r2SCAN meta-GGA gives Ga2 In3 P5 (space group I-4m2) a wavenumber of the lowest-lying optical phonon at the Brillouin zone centre (negative if imaginary) of 58.50 cm-1, a κ_l,avg (300 K) of 42.03 W m⁻¹ K⁻¹, an in-plane (⊥ c) lattice thermal conductivity at 300 K of 47.76 W m⁻¹ K⁻¹ and a κ_l,avg (300 K, no isotope scattering) of 43.08 W m⁻¹ K⁻¹.